LaCoSb2 in P4/nmm, (101) face, 4.0 Å film
functional: HSE06
remark: doubtful: it includes the strain energy of another functional's geometry
surface energy: 0.78 J/m²

Mg6In2Ga in P-62m, neutral Ga interstitial, 27-atom cell
functional: optPBE-vdW
density of states within about 0.4 eV of the Fermi level: 0.338 states/eV per atom